## fluorinated (110) face of rutile-phase SnO₂ with, per square nanometer, 4.7 terminal and 4.7 bridging fluorine atoms and an additional 6.2 adsorbed HF, reaction HF(g) → HF(surface, split or whole), 1.29 nm² cell
r2SCAN+rVV10 results
remark: not checked against measurements; a rebuilt layer, which a real surface needn't reach; sensitive to the slab's thickness
average reaction energy from zero to this coverage: -0.63 eV
mean reaction energy between 4.7 nm⁻² and this coverage: -0.86 eV

## gaseous TaMe2, name: dimethyltantalum
CCSD(T)//ωB97X-D3(BJ) results
remark: not checked against measurements; a ground state's spin is unsure
vertical detachment energy of the anion: 0.74 eV

## Si₂H₆* dissociation to 2 SiH₃* on Rh(111) pre-covered with 4.0 Cl atoms/nm², 1.01 nm² cell
rev-vdW-DF2 results
remark: this method missed its lab check on clean surfaces' barriers; the path may rise further; any barrier to entering the layer is left out; only an estimate, as no saddle converged; further bonds break past the saddle
ETS relative to the gas-phase reactant: -0.61 eV

## WF6 adsorbed on fluorinated bixbyite Y2O3(111), with 3.1 bridging F per nm², coverage 0.52 per nm², intact
r2SCAN+rVV10 results
remark: not checked against measurements
binding energy to the surface (negative if bound): -2.86 eV

## 3C-SiC, point defect Hᵢ, 3C polytype, charge 0, spin 1/2, about Cs symmetry, nucleus: C with 4 Si at 1.87 to 1.89 Å, 4.42 Å from the atom with the most spin, mean of 3 alike
HSE06 results
remark: this charge is never the stable one; the cell is far too small for this state
¹³C isotropic hyperfine parameter a_iso: 31.1 MHz
axial component b of the carbon-13 hyperfine tensor (A∥ = a + 2b): 0.28 MHz
∫(ρ↑ − ρ↓) dV over the atom's Voronoi cell: 0.007 electrons
PAW-sphere s spin population of the atom: 0.004 electrons
net p-electron spin within the atom's projector augmented-wave sphere: 0.002 electrons

## gas-phase dissociation InMe(OEt) → InMe + OEt
r2SCAN-D4//ωB97X-D3(BJ) results
remark: not checked against measurements; a structure keeps a stray imaginary mode
BDE at 0 K: 1.88 eV

## polar orthorhombic (Pca21) ZrO₂ with La on 3.12% of the cation sites and Ta on 3.12% of the cation sites, stress-free, one quasi-random Zr30LaTaO64 cell, uniform polarization reversal with the polar and spacer layers swapping roles
r2SCAN+rVV10 results
remark: the band's highest image may be no saddle; another path to the same state is lower
volume per cation site at the transition state: 37.08 Å3
calculated bandgap energy (at the transition state): 4.65 eV

## amorphous Si₃N₄ with surface densities of 4.3 NH₂ and 4.3 NH per nm², chlorotrimethylsilane adsorbed, 1.16 nm² cell
transition-state theory on ωB97M-V//r2SCAN+rVV10 results
remark: not checked against measurements; one patch of a glass that a learned potential made; the slab has a lower form
Arrhenius activation energy for molecular desorption (250 °C): 0.50 eV
log10 of the rate constant for non-dissociative desorption in s⁻¹ at 150 °C: 10.1
log10 of the rate constant for non-dissociative desorption in s⁻¹ at 250 °C: 11.3
log10 of the rate constant for non-dissociative desorption in s⁻¹ at 350 °C: 12.0
log10 of the rate constant for non-dissociative desorption in s⁻¹ at 450 °C: 12.6

## Si₂H₆* → 2 SiH₃* on Cu(111)
harmonic transition-state theory on r2SCAN+rVV10//rev-vdW-DF2 results
remark: the same calculation in rev-vdW-DF2 missed its lab check on barriers; an adsorbate has partly split; it probably has a faster way to split
log10 of the rate constant of the forward reaction in s⁻¹ at 200 °C: 12.0
log10 of the rate constant of the forward reaction in s⁻¹ at 300 °C: 12.2
log10 of the rate constant of the forward reaction in s⁻¹ at 400 °C: 12.3

## an O vacancy holding one H in amorphous In-Zn oxide (In:Zn = 2:1), charge +1, with H bonded to In at 1.86 Å, Zn at 2.14 Å, and 2.62 Å from the nearest O
r²SCAN results
remark: a learned potential made the glass; this method's wavenumbers just missed their lab check
top harmonic frequency among the H vibrations: 1276 cm^-1
QB(H): -0.46 e

## elementary step Rh(PF₃)₄* → Rh(PF₃)₃* + PF₃* on RhAl(110) with mixed Al/Rh termination
rev-vdW-DF2 results
remark: this method puts whole depositions too far uphill
ΔE of reaction with adsorbates at infinite separation: -1.86 eV

## gas-phase reaction Ir(MeCp)(C4H6) → Ir(C4H6) + MeCp, C4H6: butadiene
a collision-limit estimate on PBE0-D3(BJ) results
remark: not checked against measurements
upper limit of log10 k∞ (k∞ in s⁻¹) at 200 °C: -35.6
upper limit of log10 k∞ (k∞ in s⁻¹) at 300 °C: -25.7
upper limit of log10 k∞ (k∞ in s⁻¹) at 400 °C: -18.7

## a-InGaZnO₄ at a low density of 5.53 g/cm³, In atom (bonded to 5 O and 1 H; to 6 O without the defect; 1.95 Å from the defect) at an O vacancy holding two H (charge +2; as one H on metal and a hydroxyl; the missing O was bonded to 2 In and 1 Zn; nearest metals In at 2.1 Å, In at 2.1 Å, Zn at 2.6 Å, Zn at 3.6 Å and Zn at 3.6 Å)
LAK on r2SCAN geometries results
remark: such values missed their lab check, which had only other elements; a learned potential made the glass
quadrupole coupling constant C_Q of ¹¹⁵In: -108 MHz

## bare GaN(101̄0) surface, reaction Ga(CH3)3(g) → Ga(CH3)2* + CH3* (dissociative adsorption; Ga(CH3)2 goes to the N atom and CH3 to the Ga atom) at two bonded surface atoms (bare Ga and bare N), 1.32 nm² cell
r2SCAN+rVV10 results
length of the newly formed Ga-N bond in the product: 1.91 Å
length of the newly formed C-Ga bond in the product: 1.97 Å

## O adatom on Ru(0001) precovered with 5.9 I atoms per nm², 1.02 nm² cell
optB88-vdW//rev-vdW-DF2 results
remark: the same calculation in rev-vdW-DF2 missed its lab check on clean surfaces
formation energy w.r.t. H₂O(g) + H₂(g): -0.07 eV
ΔΔE_ads vs. clean surface (positive = weaker binding): 0.61 eV

## Gd-doped monoclinic Hf₀.₅Zr₀.₅O₂ (P21/c) with Gd on 12.5% of cation sites and charge-compensating vacancies on 3.12% of O sites, stress-free, one quasi-random Hf14Zr14Gd4O62 cell
r2SCAN+rVV10 results
mean static k value at fixed strain: 18.4
lowest principal static dielectric constant at constant strain: 15.7
intermediate principal static dielectric constant (strain-clamped): 18.9
greatest principal value of the static relative permittivity tensor at zero strain change: 20.4

## splitting of Al(CH₃)Cl₂* into co-products AlCl₂* and CH₃* on the (110) face of molybdenum
harmonic transition-state theory on rev-vdW-DF2 results
remark: this method missed its lab check on barriers; no saddle, as the path falls straight to the products; a reactant or product has no intact minimum; further bonds break past the saddle
lg(k_rev/s⁻¹) at 300 °C, site-normalised, unit coverages: 8.1

## aminated monoclinic HfO2(001), with 3.8 bridging NH2 and 3.8 bridging OH per nm², after replacing 0.9 NH2 per nm² by Br, 1.05 nm² cell
HSE06//r2SCAN+rVV10 results
remark: a rebuilt layer, which a real surface needn't reach; the starting surface has a lower form
highest occupied state of the slab relative to the vacuum level: -6.34 eV
slab EC relative to the vacuum level: -1.08 eV

## monoclinic ZrO₂ (space group P2₁/c), point defect Mg_Zr, in its lowest form at each charge
r²SCAN results
remark: not checked against measurements
algebraically smallest eigenvalue of Pij, the elastic dipole tensor, in the -2 charge state with EF at the valence-band edge (positive if the crystal expands): -3.0 eV
intermediate principal value of the elastic dipole tensor (positive = expansive) for charge state -2, Fermi level at the VBM: -0.9 eV
elastic dipole tensor, max. principal value (q = -2, EF at VBM, > 0 for expansion): 6.8 eV

## reaction ZrCl4* + H* → ZrCl3* + HCl* on Si-terminated ZrSi2(021) (axes c < a < b)
rev-vdW-DF2 results
remark: this method puts whole depositions too far uphill
ΔE of reaction with adsorbates at infinite separation: 1.33 eV

## the gas-phase dissociative electron attachment e⁻ + ZrBr4 → ZrBr3⁻ + Br
CCSD(T)//ωB97X-D3(BJ) results
remark: not checked against measurements; a ground state's spin is unsure
0 K thermochemical threshold energy: 2.71 eV

## a-InGaZnO (In:Ga:Zn = 5:1:6), Zn atom (bonded to 4 O; 3.02 Å from the defect) at interstitial H (charge -1; as H on metal; nearest metals Zn at 1.7 Å, Zn at 1.7 Å, Ga at 2.8 Å, Zn at 3.0 Å and In at 3.1 Å)
HSE06 on r2SCAN geometries results
remark: such values missed their lab check; a learned potential made the glass; usually not the lowest form at this charge
⁶⁷Zn quadrupole coupling constant (C_Q): 34.8 MHz

## gaseous WCl5, name: tungsten pentachloride
binary-encounter-Bethe (BEB) theory on Hartree-Fock orbitals with an ωB97M-V threshold results
remark: not checked against measurements; Hartree-Fock's electronic state may differ from DFT's
Maxwellian electron-impact ionization rate coefficient at Te = 2 eV: 2.7e-16 m³/s
Maxwellian electron-impact ionization rate coefficient at Te = 3 eV: 2.7e-15 m³/s
Maxwellian electron-impact ionization rate coefficient at Te = 5 eV: 2.1e-14 m³/s
Maxwellian electron-impact ionization rate coefficient at Te = 10 eV: 1.2e-13 m³/s

## Zr(NEtMe)4 adsorbed on Si(100)-(2×1), with one H on each dimer atom, coverage 0.42 per nm², intact
rev-vdW-DF2//r2SCAN+rVV10 results
remark: not checked against measurements
binding energy to the surface (negative if bound): -0.67 eV

## hexagonal La₂O₃ (space group P3̄m1), point defect Mn_La, net spin 2 μB at charge +4 and 1 μB at charge +3
DD-r2SCAN results
remark: the spin is unsure; may be a broken-symmetry spin state
ΔQ (+4/+3): 4.14 amu^½ Å
ΔR_max between charge states +4 and +3: 0.30 Å

## perovskite CaGeO3, stress-free, space group Pnma, pseudocubic axes a ≤ b ≤ c
PBEsol on r2SCAN+rVV10 geometries results
remark: not checked against measurements
mean O Born charge Z* parallel to a: -2.28 e
average Born dynamical charge of O along b: -2.28 e
average c-axis Born charge of oxygen: -2.28 e

## OsAl intermetallic (space group Pm3̄m), randomly distributed Os_Al substitutional defects, 6.1 per 100 lattice sites, or 12% of the Al sites
PBEsol results
volumetric mass density: 14.5 g/cm^3
relative volume difference from the pristine crystal with the same number of sites (uncertain by 0.5 percentage points or more): 1.1 %

## TiN(001)/monoclinic HfO₂(010)/TiN(001) capacitor, Hf atom (bonded to 4 O at 2.02 to 2.30 Å, 1 C at 2.06 Å and 1 N at 2.19 Å; bonded to the added C; 2.3 Å into the monoclinic HfO2(010) from the electrode's outer plane) at C on O's site (2.2 Å into the monoclinic HfO2(010) from the electrode's outer plane) in a stack
r2SCAN ΔSCF results
remark: atoms' shifts narrowly missed their lab check; one small model of the interface; the stack has a lower, rebuilt form; includes a wider rearrangement of the stack; without the defect, a final state screened by an electron from the metal, up to 1 eV under the poorly screened one; the frozen core made Hf's shifts 21% too large in test molecules
Hf 4f CLS vs. the same atom with the defect absent: -1.00 eV

## Si₂₈B₆P₄O₇₅ model of BPSG with three B and two P for every 14 Si, one Ne atom, at one cell's bottleneck, in a ring of 5 Si, 3 B, 1 P and 9 O atoms, centred 1.92 Å from the nearest atom of the undisturbed glass, closest contact Ne to B 2.30 Å, at the transition state
r2SCAN+rVV10 results
remark: the glass is a bond-switching model; the top is approximate, as no saddle converged
highest harmonic frequency of the guest (host atoms fixed): 290 cm^-1
2nd highest harmonic vibrational wavenumber of the guest in the rigid glass: 190 cm^-1

## wurtzite AlN with 16.7% Ca and 16.7% Ti on the cation sublattice, (0001) film at +2% biaxial strain, one quasi-random Al32Ca8Ti8N48 cell
LDA results
remark: not checked against measurements
κ⊥ (static, perpendicular to c, fixed strain): 11.01
ε∥(0) for E ∥ c at fixed strain: 13.78

## gaseous IrCl(PF3), name: chloro(trifluorophosphine)iridium
B2GP-PLYP-D3(BJ)//ωB97X-D3(BJ) results
remark: not checked against measurements; not a one-electron transition, so may not be a spectrum's first strong band
VIE: 9.80 eV

## one Kr atom on free-standing graphene with a six-atom hole (one ring)
rev-vdW-DF2 on r2SCAN+rVV10 geometries results
remark: r2SCAN+rVV10 missed its lab check on the few such cases measured; partly strain, at r2SCAN+rVV10's lattice constant
permeation TS energy (gas-phase reference): 0.47 eV
permeation barrier from the physisorbed state: 0.60 eV